First-principles data

Si: silicon with 2 B, 1 F and 1 H added, and 1 Si removed, in charge state −1, structure 50eff6 | PBEsol | energy from the start 0.55 eV
AlN defect configuration 513591 (atoms added: 1 B, 1 Sc and 1 H, atoms removed: 2 Al, charge: −1) | PBEsol | energy from the start -2.02 eV
Al2O3: α-Al2O3 with 1 F and 2 O added, in charge state −1, structure 22eda2 | DFT (r2SCAN) | energy from the start -0.27 eV
SiO2: α-quartz with 2 B and 3 O added, in charge state −2, structure b60a63 | DFT (r2SCAN) | energy from the start -2.58 eV
Ru: the Ru(0001) surface with 3 N and 2 H added, structure d7dfcb | DFT (r2SCAN) | energy from the start -1.33 eV
HfO2: monoclinic HfO2 with 2 Al and 2 H added, and 2 Hf and 1 O removed, in charge state +2, structure 2c1fae | DFT (r2SCAN) | energy from the start 0.05 eV
SiC: 4H-SiC with 2 Al and 1 C added, and 3 Si removed, in charge state −2, structure 25cf6b | DFT (r2SCAN) | energy from the start -0.43 eV
GaN: the GaN(10−10) surface with 1 Ga and 4 H added, structure 99b6bc | PBEsol | energy from the start -2.17 eV
BN: monolayer hexagonal BN with 1 Al and 4 C added, and 1 B removed, structure 5bf6a1 | PBEsol | energy from the start -6.73 eV
TiN: the TiN(001) surface with 1 Cl and 2 O added, and 1 N removed, structure d2a8b9 | DFT (r2SCAN) | energy from the start -6.57 eV
InP: the InP(110) surface with 1 Cl, 1 S and 2 H added, structure 1768a7 | PBEsol | energy from the start 0.35 eV
MoS2: monolayer MoS2 with 1 Cl, 1 N and 1 H added, and 1 S removed, structure bcc11a | PBEsol | energy from the start -1.75 eV